Zr2TiO3 in P-62m; r2SCAN+U; bulk modulus B_0: 211 GPa
hexagonal Ti2BS in P63/mmc; PBE; bulk modulus B_0: 154 GPa
orthorhombic La3V4O12 in Pmm2; PBE; bulk modulus B_0: 185 GPa
CaCo2Ge2 in I4/mmm; r2SCAN; bulk modulus B_0: 105 GPa
Sc2ClF5 in Imm2; r2SCAN+rVV10; bulk modulus B_0: 31 GPa
tetragonal AlCrWO6 in P42nm; r2SCAN+U; bulk modulus B_0: 236 GPa
LuNiPb in Pnma; r2SCAN; bulk modulus B_0: 98 GPa
orthorhombic W2RuB in Cmcm; r2SCAN; bulk modulus B_0: 334 GPa
orthorhombic BaGdCuTe3 in Cmcm; r2SCAN+rVV10; bulk modulus B_0: 41 GPa
CaIr2Ge2 in I4/mmm; r2SCAN; bulk modulus B_0: 131 GPa
hexagonal GdPt2B in P6222; r2SCAN; bulk modulus B_0: 166 GPa
tetragonal Lu2Ag in I4/mmm; r2SCAN; bulk modulus B_0: 66 GPa
orthorhombic K3InAs2 in Ibam; r2SCAN+rVV10; bulk modulus B_0: 19 GPa
monoclinic Ge5P4 in C2/m; r2SCAN; bulk modulus B_0: 23 GPa
cubic ScAg2Ga in Fm-3m; r2SCAN; bulk modulus B_0: 102 GPa
cubic EuF2 in Fm-3m; PBE; bulk modulus B_0: 66 GPa [lab value: bulk modulus 64.4 GPa (fluorite, 300 K, adiabatic, ultrasonic pulse)]
trigonal Y3C6S2 in P-3m1; r2SCAN; bulk modulus B_0: 128 GPa
cubic NdMgZn2 in Fm-3m; PBE; bulk modulus B_0: 57 GPa
orthorhombic AlTa3O8 in Cmmm; r2SCAN; bulk modulus B_0: 266 GPa
orthorhombic GdRhBi in Pnma; r2SCAN; bulk modulus B_0: 103 GPa
tetragonal Gd2AlGe2 in P4/mbm; r2SCAN; bulk modulus B_0: 81 GPa
cubic Ti6InPb in Fm-3m, no spin; r2SCAN; bulk modulus B_0: 114 GPa
monoclinic Ba3Sn3O8(OH)2 in Pm; r2SCAN+rVV10; bulk modulus B_0: 123 GPa
tetragonal ZrOTe in P4/nmm; r2SCAN+rVV10; bulk modulus B_0: 56 GPa
hexagonal LaTc3Si2 in P6/mmm; r2SCAN; bulk modulus B_0: 167 GPa
trigonal Ac2O3 in P-3m1; r2SCAN+rVV10; bulk modulus B_0: 111 GPa
monoclinic Na3Gd3Hg2O8 in C2/m; r2SCAN; bulk modulus B_0: 58 GPa
GdNiIr4 in P63/mmc; r2SCAN; bulk modulus B_0: 238 GPa
cubic VCrPtGa in F-43m; r2SCAN; bulk modulus B_0: 128 GPa
hexagonal LuCoSi in P-62m; r2SCAN; bulk modulus B_0: 112 GPa
trigonal Mg2V2O7 in P-31m; r2SCAN; bulk modulus B_0: 95 GPa
HgPt3O4 in Cmmm; r2SCAN; bulk modulus B_0: 170 GPa